[r2SCAN+rVV10] P42/nmc tetragonal ZrO2, Al on 6.25% of cation sites, compensating O vacancies on 1.56% of O sites, film constrained in plane to the (111) net of the polar phase, biaxially strained by +1%, own lowest-energy orientation, alloy modeled by one Zr30Al2O63 SQS: Born effective charge Z* of Al (average) = 3.21 e, Born effective charge Z* of Zr (average) = 5.36 e, Born effective charge Z* of O (average) = -2.65 e
[ωB97X-D3(BJ)] gaseous SbH⁺, doublet, cation of: antimony monohydride: Sb–H distance = 1.702 Å
[HSEsol] baddeleyite-type HfO2, F incorporated on the O sublattice (F_O), ground-state structure at each charge state q (remark: not checked against measurements): ΔV_rel (q = +1, EF = EV) = -0.9 Å³, trace of the relaxation volume tensor for q = +1, EF at the CBM = 0.9 Å³, dE_f/dε_∥ ((001) biaxial strain, tension positive, charge state +1, EF = E_VBM) = 8 meV/%, linear coefficient of E_f(ε) for uniaxial stress in the [100] direction, ε > 0 in tension, charge state +1, εF at the VBM = 36 meV/%
[r2SCAN-D4//ωB97X-D3(BJ)] the gas-phase ion-pair formation e⁻ + NSi2H6 → SiH3N⁺ (rearranged) + SiH3⁻ + e⁻, parent molecule: disilylaminyl radical (remark: not checked against measurements): 0 K thermochemical threshold energy = 9.69 eV
[ωB97M-V/SMD//B3LYP-D4] Zr-O bond breaking by F⁻(aq) in ZrO2 modeled as a Zr(OH)3-OZr(OH)3 cluster, 3 additional explicit water molecules, 1 M etchant, alternative to the lowest pathway found, incoming group binds to the metal first (remark: this method missed its lab check; the metal has fewer neighbors than in many solids, so may react far more easily than its film; the metal may hold too few waters; ωB97M-V's barriers on metals are below measured ones; forms with a further bridge, which can be much lower, were left out): Gibbs free energy barrier at 25 °C (largest rise from the reactants or any preceding minimum) = 53.9 kJ/mol
[r2SCAN] amorphous In-Ga oxide (In:Ga = 3:1), O atom (bonded to 2 In and 1 Ga at 1.91 to 2.19 Å), defect-free, quenched sample 1 (remark: such values missed their lab check; a learned potential made the glass; the sign means little, as η is near 1): C_Q (e²qQ/h) of ¹⁷O = -3.94 MHz, electric field gradient asymmetry parameter = 0.90
[PBEsol] diffusion of the Si self-interstitial along the coincidence interface of tetragonal MoSi2(110) with β-Si3N4(0001), matched at 3:1 surface cells, rotated by 29.9°, Si3N4 strained by 3.1% and 2.8% (remark: the same calculation in r2SCAN missed its lab check; an idealized interface): energy change on moving the defect from bulk MoSi2 to the boundary (negative if energetically favourable) = -6.12 eV
[rev-vdW-DF2//r2SCAN+rVV10] β-Si3N4(0001) surface with 6.0 NH2 groups and 6.0 NH groups per nm², etch step (*N)2(*NH)SiCl + H2O(g) → (*N)2SiCl(OH)···*NH2 (H2O adding across the Si-N back bond (to *NH)), A_cell = 1.50 nm² (remark: r2SCAN+rVV10 missed its lab check on barriers): E_act (adsorbed reactants → TS) = 1.71 eV, transition state energy ETS referenced to the free reactants = 1.32 eV
[r2SCAN] MnP-type NiSi, migration of the H interstitial, path: the lowest for long-range travel along one line (remark: not checked against measurements): barrier height for migration = 0.28 eV, migration volume (positive if pressure raises the barrier) = 1.7 Å³, biaxial strain sensitivity of the activation energy for migration, (001) plane, tension positive = 20 meV/%, dE_m/dε (uniaxial stress ∥ [100], tensile ε > 0) = 21 meV/%
[ωB97M-V//ωB97X-D3(BJ)] NH⁻ + Cl dissociation channel of electron attachment to an isolated NHCl molecule (remark: not checked against measurements): 0 K thermochemical threshold energy = 2.38 eV
[r2SCAN+rVV10//rev-vdW-DF2] CH2NC adsorbed on Si-terminated NiSi2(111) (remark: the same calculation in rev-vdW-DF2 missed its lab check): E_f [CH4(g)/NH3(g)/H2(g) reference] = 3.99 eV
[r2SCAN] amorphous InGaZnO4 of low density (5.24 g/cm³), O atom (bonded to 3 In and 1 Ga; to 3 In without the defect; 3.69 Å from the defect) at interstitial H (charge -1; as a hydroxyl; nearest metals In at 2.6 Å, Zn at 2.6 Å, Ga at 3.0 Å, Ga at 3.0 Å and Ga at 3.1 Å) (remark: not checked against measurements; a learned potential made the glass; metals trap two of the electrons, and in HSE06 such forms are almost never as stable as charge +1; without the cell's charged background, about 0.2 eV higher per unit of positive charge; with the core hole its sign may differ): O 1s BE shift (initial state only) vs. mean O BE of the defect-free film = -0.20 eV, initial-state ΔBE(O 1s) vs. the same atom without the defect = 0.12 eV